| crystal | space group | case | theory | remark | result |
|---|---|---|---|---|---|
| ZrHf2C3 | P-3m1 | - | r2SCAN | - | density of states within about 0.2 eV of the Fermi energy 0.121 states/eV per atom |
| zinc blende beryllium sulfide | - | - | PBE | without LO-TO splitting | highest-frequency Γ mode without LO–TO splitting 556 cm⁻¹ |
| KYMo2O6 | P4/mmm | - | MACE-MPA-0 (machine-learned potential) | - | bulk modulus 154 GPa |
| A15 V3Pt | - | +3% (110) biaxial strain | r2SCAN | - | density of states within about 0.2 eV of the Fermi energy 1.282 states/eV per atom |
| PbTaO3 | Pm-3m | - | optB88-vdW | - | heat of formation -2.5 eV per atom |
| B3P2As | Cmc21 | - | SevenNet-l3i5 (machine-learned potential) | - | Hill shear modulus 83.50 GPa; VRH-averaged elastic modulus E 210.8 GPa; Poisson's ratio (Voigt–Reuss–Hill average) 0.262; Vickers hardness (empirical model) 12.61 GPa; longitudinal wave velocity of the polycrystalline aggregate 8.281 km s⁻¹; transverse sound velocity vt of the polycrystalline aggregate 4.702 km s⁻¹ |
| MoV3Se8 | C2/m | -2.4% (001) biaxial strain | PBEsol | - | density of states within about 0.4 eV of the Fermi energy 0.615 states/eV per atom; spin polarization near the Fermi level 0.02 %; maximum spin magnetic moment on a single atom 0.989 Bohr magnetons; energy difference ΔE with respect to the unstrained lattice 13.23 meV per atom; average in-plane normal stress (+ tensile, − compressive) -4.895 GPa |
| strontium carbonate (SrCO3) | Pnma | - | PBE | - | electron effective mass 0.62 mₑ |
| BeZn2SSe2 | P3m1 | - | GW (G0W0@PBE) | - | calculated lowest direct bandgap 3.026 eV |
| Cu2MnSiO4 | Pc | - | PBE+U | - | lattice parameter a 5.639 Å; unit-cell parameter b 5.730 Å; lattice parameter c 8.278 Å; angle between the a and c axes of the conventional cell 130.0 deg |
| cubic perovskite strontium stannate | - | - | PBE+D3(BJ) | doubtful: it includes the strain energy of another functional's geometry | relative total energy (Pnma phase taken as zero) 52.95 meV per atom |
| BiRuTi2O6 | R3 | - | PBE | - | density of states within about 0.2 eV of the Fermi energy 0.343 states/eV per atom |
| Sb4Se3Te3 | - | sheet, +1.5% uniaxial strain along a shortest lattice vector | HSE06@PBE | - | calculated energy band gap 0.9 eV |
| gallium selenide (GaSe) | - | 2D form | r²SCAN+D3(BJ)-ATM | - | calculated energy band gap 2.6 eV |
| Bi3SbTe6 | Pm | -1.2% uniaxial strain along [100] | rev-vdW-DF2 | doubtful: the gap is so narrow that the bands may be inverted | directionally averaged hole effective mass (harmonic mean) 0.078 mₑ |
| Fe2PtPd2Ni3 | Pmm2 | - | PBE | - | density of states within about 0.2 eV of the Fermi energy 0.845 states/eV per atom; spin polarization near the Fermi level -61.01 %; maximum spin magnetic moment on a single atom 3.147 Bohr magnetons |